Simulation summary

An ultrathin sheet of trigonal HfSSe (P3m1) (3-layer slab) was studied in vdW-DF-cx (remark: doubtful), where its electron affinity equals 4.97 eV.
A neutral Li interstitial in cubic CdMg3S4 (Pm-3m) (relative to the pure elements, supercell of 32 atoms) was studied in PBEsol (remark: doubtful: it includes the strain energy of another functional's geometry), where its energy of formation equals 0.32 eV.
Within HSE06@PBE, the (0001) face of A-type yttrium sesquioxide (P-3m1) (17.7 Å thick) is found to have a computed E_g (direct) of 5.777 eV. Experiment gives bulk Y2O3 (Ia-3) a band gap of 5.6 eV (approximate).
The (11-20) surface of GaAlN2 (R3m) (9.4 Å film) was studied in HSEsol, where its ionization energy equals 6.49 eV.
The (010) face of monoclinic NiPtGe2 (P21/m) (3.6 Å thick) was studied in PBEsol, where its surface energy γ equals 1.21 J m-2.
The (100) face of tetragonal Cu2LaSi2 (I4/mmm) (8.3 Å thick) was studied in PBE, where its computed energy gap equals 0.00 eV. When bulk Cu2LaSi2 (ThCr2Si2 type, I4/mmm) is measured, the band gap is 0 eV (a metal, no gap).
An ultrathin sheet of rhombohedral GaInSeTe (R3m) (3-layer slab) was studied in r2SCAN+D3(BJ) (remark: doubtful), where its electron affinity equals 4.55 eV.
The (100) face of tetragonal Ga3N2As (I-4m2) (7.0 Å thick) was studied in PBE+D3, where its WF equals 4.02 eV.
Sn2SSe (R-3m) was studied in PBEsol, where its lattice parameter along the a axis equals 4.130 Å, its c lattice constant equals 20.20 Å, its mass per unit volume equals 5.817 g/cm³, its average nearest-neighbor distance ⟨d_NN⟩ equals 2.899 Å and its shortest interatomic distance d_min equals 2.878 Å.
Within PBEsol, Au substituting for Ru in RuNiSi4 (P4/mmm) (1 in 4) is found to have a lattice parameter along the a axis of 3.899 Å, a c lattice constant of 5.593 Å, a doped-site bond distance d_avg, averaged over the 8 nearest neighbours of 2.536 Å and a relative change in volume per atom of 2.053 %.
Within r2SCAN, rhombohedral GaAlLu2O6 (R3) is found to have a bulk modulus K of 164 GPa.
Within PBE, orthorhombic AlW2Mo (Imm2) is found to have a mean atomic volume of 15.7 Å³ per atom.